Relaxed structures from a DFT study of Ge at the coincidence interface of Ru(0001) with Al-terminated α-Al2O3(0001)

They can include metastable forms and reference structures, such as a clean host or a free molecule. Learned potentials proposed many of the starting structures, and made any amorphous part.

A slab (Al32GeO48Ru84), relaxed in r2SCAN with the first 28 atoms held:
165
Lattice="8.113 4.684 0 -8.113 4.684 0 0 0 35.43" pbc="T T F"
O 1.324 0.843 13.208
O 0.068 3.117 13.208
O 2.665 3.068 13.208
O -2.732 3.185 13.208
O 5.381 3.185 13.208
O -1.392 5.41 13.208
O 6.721 5.41 13.208
O -3.989 5.459 13.208
O 1.324 5.527 13.208
O 4.124 5.459 13.208
O 0.068 7.801 13.208
O 2.665 7.752 13.208
Al -1.352 2.343 13.822
Al -5.409 4.685 13.822
Al 2.704 4.685 13.822
Al -1.352 7.027 13.822
Ru 0.008 1.559 16.278
Ru 2.703 1.57 16.278
Ru -4.049 3.901 16.278
Ru -1.353 3.912 16.278
Ru 1.346 3.899 16.278
Ru 4.064 3.901 16.278
Ru 6.76 3.912 16.278
Ru -2.711 6.241 16.278
Ru 0.008 6.243 16.278
Ru 5.402 6.241 16.278
Ru 2.703 6.254 16.278
Ru 1.346 8.583 16.278
Al 0 0.001 6.501
Al -4.056 2.343 6.501
Al 4.057 2.343 6.501
Al 0 4.685 6.501
O 2.595 1.544 6.693
O 0.039 1.667 6.693
O 1.423 3.818 6.693
O -1.462 3.885 6.693
O 6.651 3.885 6.693
O -4.018 4.009 6.693
O 4.095 4.009 6.693
O -2.633 6.16 6.693
O 2.595 6.228 6.693
O 5.48 6.16 6.693
O 0.039 6.351 6.693
O 1.423 8.502 6.693
Al -1.352 2.343 7.596
Al -5.409 4.685 7.596
Al 2.704 4.685 7.596
Al -1.352 7.027 7.596
Al 1.352 2.343 7.854
Al -2.704 4.685 7.854
Al 5.409 4.685 7.854
Al 1.352 7.027 7.854
O -1.35 0.883 8.861
O -2.617 3.071 8.86
O -0.089 3.074 8.86
O -5.407 3.225 8.86
O 2.706 3.225 8.861
O -6.673 5.413 8.861
O -4.145 5.416 8.86
O 1.44 5.413 8.861
O 3.967 5.416 8.861
O -1.35 5.567 8.86
O -2.617 7.755 8.861
O -0.089 7.758 8.861
Al 0 0.001 9.743
Al -4.056 2.343 9.743
Al 4.057 2.343 9.743
Al 0 4.685 9.743
Al -1.352 2.343 10.195
Al -5.409 4.685 10.195
Al 2.704 4.685 10.195
Al -1.352 7.027 10.195
O 0.01 1.455 11.06
O 2.792 1.625 11.06
O -4.046 3.797 11.06
O 4.067 3.797 11.06
O 1.254 3.949 11.06
O -1.264 3.966 11.06
O 6.849 3.967 11.06
O 0.01 6.139 11.06
O -2.802 6.291 11.06
O 2.792 6.309 11.06
O 5.311 6.291 11.06
O 1.254 8.633 11.06
Al 1.352 2.343 12.045
Al -2.704 4.685 12.045
Al 5.409 4.685 12.045
Al 1.352 7.027 12.045
Al 0 0.001 12.316
Al -4.056 2.343 12.316
Al 4.057 2.343 12.316
Al 0 4.685 12.316
Ru 0.002 0.001 18.329
Ru -4.055 2.344 18.331
Ru -1.351 2.344 18.305
Ru 1.353 2.344 18.335
Ru 4.059 2.343 18.331
Ru -5.407 4.684 18.305
Ru -2.703 4.685 18.327
Ru 0.001 4.685 18.331
Ru 2.706 4.685 18.305
Ru 5.41 4.684 18.335
Ru -1.352 7.027 18.305
Ru 1.355 7.028 18.335
Ru -2.704 1.563 20.458
Ru 0.002 1.562 20.461
Ru 2.706 1.562 20.458
Ru -6.76 3.903 20.461
Ru -4.054 3.904 20.466
Ru -1.353 3.905 20.466
Ru 1.352 3.903 20.461
Ru 4.059 3.904 20.461
Ru 6.761 3.905 20.461
Ru -2.704 6.244 20.466
Ru 0 6.245 20.458
Ru 2.705 6.247 20.461
Ru 0.002 0.001 22.598
Ru -4.053 2.342 22.604
Ru -1.351 2.342 22.601
Ru 1.354 2.343 22.599
Ru 4.057 2.342 22.604
Ru -5.407 4.687 22.601
Ru -2.702 4.685 22.603
Ru 0.002 4.687 22.604
Ru 2.707 4.685 22.594
Ru 5.411 4.685 22.599
Ru -1.349 7.026 22.601
Ru 1.354 7.027 22.6
Ru -2.702 1.563 24.733
Ru 0.002 1.562 24.737
Ru -6.758 3.905 24.737
Ru -4.05 3.907 24.745
Ru -1.354 3.906 24.745
Ru 1.355 3.905 24.737
Ru 4.059 3.904 24.736
Ru -5.406 6.246 24.733
Ru -2.702 6.242 24.745
Ru 0.002 6.246 24.733
Ru 2.707 6.246 24.736
Ru -1.348 8.588 24.737
Ru -4.053 2.341 26.873
Ru -1.346 2.341 26.871
Ru 1.353 2.346 26.877
Ru 4.06 2.346 26.873
Ru -8.108 4.686 26.874
Ru -5.408 4.687 26.871
Ru -2.7 4.686 26.882
Ru 0.007 4.687 26.873
Ru 2.709 4.687 26.872
Ru 5.413 4.682 26.878
Ru -1.346 7.03 26.871
Ru 1.361 7.031 26.878
Ru 0.012 1.578 28.922
Ru 2.692 1.574 28.912
Ru 1.347 3.892 28.922
Ru 4.077 3.904 28.922
Ru 6.748 3.904 28.922
Ru 5.413 6.227 28.913
Ru 0.023 6.258 28.912
Ru 2.702 6.262 28.922
Ru 1.366 8.576 28.922
Ru -4.145 3.852 28.964
Ru -1.254 3.852 28.964
Ru -2.699 6.355 28.964
Ge -2.698 4.687 30.755

A slab (Al32GeO48Ru84), relaxed in r2SCAN with the first 28 atoms held:
165
Lattice="8.113 4.684 0 -8.113 4.684 0 0 0 35.43" pbc="T T F"
O 1.324 0.843 13.208
O 0.068 3.117 13.208
O 2.665 3.068 13.208
O -2.732 3.185 13.208
O 5.381 3.185 13.208
O -1.392 5.41 13.208
O 6.721 5.41 13.208
O -3.989 5.459 13.208
O 1.324 5.527 13.208
O 4.124 5.459 13.208
O 0.068 7.801 13.208
O 2.665 7.752 13.208
Al -1.352 2.343 13.822
Al -5.409 4.685 13.822
Al 2.704 4.685 13.822
Al -1.352 7.027 13.822
Ru 0.008 1.559 16.278
Ru 2.703 1.57 16.278
Ru -4.049 3.901 16.278
Ru -1.353 3.912 16.278
Ru 1.346 3.899 16.278
Ru 4.064 3.901 16.278
Ru 6.76 3.912 16.278
Ru -2.711 6.241 16.278
Ru 0.008 6.243 16.278
Ru 5.402 6.241 16.278
Ru 2.703 6.254 16.278
Ru 1.346 8.583 16.278
Al 0 0.001 6.501
Al -4.056 2.343 6.501
Al 4.057 2.343 6.501
Al 0 4.685 6.501
O 2.595 1.543 6.691
O 0.039 1.667 6.691
O 1.423 3.818 6.691
O -1.462 3.885 6.691
O 6.651 3.885 6.691
O -4.018 4.009 6.691
O 4.095 4.009 6.691
O -2.633 6.16 6.691
O 2.595 6.228 6.691
O 5.48 6.16 6.691
O 0.039 6.351 6.691
O 1.423 8.502 6.691
Al -1.352 2.343 7.595
Al -5.409 4.685 7.595
Al 2.704 4.685 7.595
Al -1.352 7.027 7.595
Al 1.352 2.343 7.853
Al -2.704 4.685 7.853
Al 5.409 4.685 7.853
Al 1.352 7.027 7.853
O -1.35 0.883 8.86
O -2.617 3.071 8.86
O -0.089 3.074 8.86
O -5.407 3.225 8.86
O 2.706 3.225 8.86
O -6.673 5.413 8.86
O -4.145 5.416 8.86
O 1.44 5.413 8.86
O 3.968 5.416 8.86
O -1.35 5.567 8.86
O -2.617 7.755 8.86
O -0.089 7.758 8.86
Al 0 0.001 9.742
Al -4.056 2.343 9.742
Al 4.057 2.343 9.742
Al 0 4.685 9.742
Al -1.352 2.343 10.195
Al -5.409 4.685 10.195
Al 2.704 4.685 10.195
Al -1.352 7.027 10.195
O 0.01 1.455 11.059
O 2.792 1.625 11.059
O -4.046 3.797 11.059
O 4.067 3.797 11.059
O 1.254 3.949 11.059
O -1.264 3.967 11.059
O 6.849 3.967 11.059
O 0.01 6.139 11.059
O -2.802 6.291 11.059
O 2.792 6.309 11.059
O 5.311 6.291 11.059
O 1.254 8.633 11.059
Al 1.352 2.343 12.045
Al -2.704 4.685 12.045
Al 5.409 4.685 12.045
Al 1.352 7.027 12.045
Al 0 0.001 12.316
Al -4.056 2.343 12.316
Al 4.057 2.343 12.316
Al 0 4.685 12.316
Ru 0 0.001 18.331
Ru -4.057 2.342 18.33
Ru -1.353 2.342 18.303
Ru 1.352 2.342 18.334
Ru 4.056 2.343 18.327
Ru -5.41 4.685 18.306
Ru -2.705 4.685 18.334
Ru -0.001 4.684 18.331
Ru 2.704 4.684 18.305
Ru 5.408 4.685 18.334
Ru -1.353 7.026 18.305
Ru 1.352 7.027 18.331
Ru -0.001 1.56 20.462
Ru 2.701 1.561 20.462
Ru -4.059 3.903 20.459
Ru -1.355 3.903 20.46
Ru 1.349 3.902 20.459
Ru 4.053 3.902 20.46
Ru 6.758 3.904 20.459
Ru -2.708 6.245 20.46
Ru -0.002 6.245 20.46
Ru 2.701 6.246 20.46
Ru 5.406 6.245 20.46
Ru 1.349 8.588 20.462
Ru -0.002 0 22.604
Ru -1.354 2.341 22.594
Ru 1.349 2.341 22.605
Ru 4.052 2.341 22.597
Ru -5.413 4.685 22.601
Ru -2.707 4.685 22.602
Ru -0.004 4.684 22.601
Ru 2.702 4.684 22.598
Ru 5.405 4.685 22.602
Ru -1.355 7.025 22.598
Ru 1.349 7.028 22.598
Ru 4.053 7.025 22.601
Ru -0.003 1.56 24.749
Ru 2.698 1.56 24.749
Ru -4.061 3.903 24.736
Ru -1.356 3.904 24.737
Ru 1.348 3.903 24.736
Ru 4.052 3.904 24.737
Ru 6.756 3.902 24.735
Ru -2.707 6.245 24.737
Ru -0.006 6.245 24.738
Ru 2.701 6.245 24.737
Ru 5.404 6.244 24.738
Ru 1.348 8.589 24.749
Ru -1.359 2.345 26.853
Ru 1.349 2.343 26.875
Ru 4.058 2.345 26.855
Ru -5.412 4.684 26.873
Ru -2.708 4.688 26.879
Ru -0.007 4.683 26.878
Ru 2.704 4.683 26.877
Ru 5.405 4.688 26.878
Ru 8.109 4.684 26.875
Ru -1.352 7.025 26.876
Ru 1.349 7.022 26.855
Ru 4.051 7.024 26.878
Ru -4.047 3.895 28.923
Ru -1.356 3.902 28.914
Ru 1.348 3.919 28.924
Ru 4.052 3.902 28.914
Ru 6.742 3.894 28.924
Ru -2.711 6.246 28.914
Ru -0.003 6.247 28.914
Ru 2.699 6.247 28.915
Ru 5.407 6.245 28.914
Ru -0.022 1.572 28.963
Ru 2.717 1.57 28.963
Ru 1.349 8.569 28.963
Ge 1.339 0.783 30.88
